Computed values

formula  system  method  remark  change in standard Gibbs free energy at 25 °C [kJ/mol]
aqueous conversion of [Mo(C2H4NO2)(OH)3(H2O)] (distorted octahedral, triplet, ligand bound by 1 amine N and 1 carboxyl O) to [MoO(C2H4NO2)(OH)(H2O)] (trigonal bipyramidal, singlet, ligand bound by 1 amine N and 1 carboxyl O)  balanced by liquid water; ligand, in any protonation state: glycinate  LC-ωPBE-D3(BJ)/SMD//B3LYP-D4 with no outer waters  not checked against measurements  22.1
aqueous conversion of [Ni(NH2OH)(OH)(H2O)4]⁺ (octahedral, triplet, ligand bound by 1 amine N, protonated at O on N) to [Ni(NH2OH)(OH)(H2O)4]⁺ (octahedral, triplet, ligand bound by 1 O on N, protonated at amine N)  ligand, in any protonation state: hydroxylamine  ωB97M-V/SMD//B3LYP-D4 with 12 explicit outer waters and a learned potential's vibrations  not checked against measurements; unsure by about 10 kJ/mol  7.0
aqueous conversion of [Sc(C2HO4)(H2O)5]²⁺ (distorted pentagonal bipyramidal, singlet, ligand bound by 2 carboxyl O, protonated at carboxyl O) to [Sc(C2HO4)(H2O)6]²⁺ (square antiprismatic, singlet, ligand bound by 2 carboxyl O, protonated at carboxyl O)  balanced by liquid water; ligand, in any protonation state: oxalate  PBE0-D3(BJ)/SMD//B3LYP-D4 with no outer waters  not checked against measurements  15.5
aqueous conversion of [Te(C6H4O2)(OH)2] (seesaw, singlet, ligand bound by 2 phenolic O) to [Te(C6H4O2)(OH)2(H2O)] (square pyramidal, singlet, ligand bound by 2 phenolic O)  balanced by liquid water; ligand, in any protonation state: catecholate  ωB97M-V/SMD//B3LYP-D4 with no outer waters  not checked against measurements  8.4
the aqueous conversion of [Co(C6H6O7)(H2O)3]⁺ (octahedral, singlet, ligand bound by 1 alcohol OH and 2 carboxyl O, protonated at carboxyl O and coordinated alcohol O) to [Co(C6H7O7)(OH)(H2O)2]⁺ (octahedral, quintet, ligand bound by 1 alcohol OH and 2 carboxyl O, protonated at carboxyl O ×2 and coordinated alcohol O)  balanced by liquid water; ligand, in any protonation state: citrate  PBE0-D3(BJ)/SMD//B3LYP-D4 with no outer waters  not checked against measurements; a species may have a lower form  29.0
aqueous conversion of [Sc(C6H5O2)(H2O)6]²⁺ (pentagonal bipyramidal, singlet, ligand bound by 1 phenolic O, protonated at phenolic O) to [Sc(C6H5O2)(H2O)6]²⁺ (capped trigonal prismatic, singlet, ligand bound by 1 phenolic O, protonated at phenolic O)  ligand, in any protonation state: catecholate  ωB97M-V/SMD//B3LYP-D4 with 12 explicit outer waters and a learned potential's vibrations  not checked against measurements; unsure by about 10 kJ/mol  12.0
aqueous conversion of [Zr(C6H5O7)(OH)2(H2O)2]⁻ (capped octahedral, singlet, ligand bound by 1 alcohol O and 2 carboxyl O, protonated at carboxyl O) to [Zr(C6H5O7)(OH)2(H2O)]⁻ (octahedral, singlet, ligand bound by 1 alcohol OH and 2 carboxyl O, protonated at coordinated alcohol O)  balanced by liquid water; ligand, in any protonation state: citrate  ωB97M-V/SMD//B3LYP-D4 with no outer waters  not checked against measurements  -2.4
aqueous conversion of [Ce(C2H3O2)2(H2O)6]²⁺ (bicapped square antiprismatic, singlet, ligand bound by 4 carboxyl O) to [Ce(C2H3O2)2(H2O)6]²⁺ (dodecahedral, singlet, ligand bound by 2 carboxyl O)  ligand, in any protonation state: acetate  r2SCAN-D4/SMD//B3LYP-D4 with no outer waters  not checked against measurements  7.5